| crystal | method | interfacial energy per unit area (γ_int) [J/m^2] |
|---|---|---|
| NbPtSi/AlGaN₂(0001̄) stack | r2SCAN meta-GGA | 2.38 |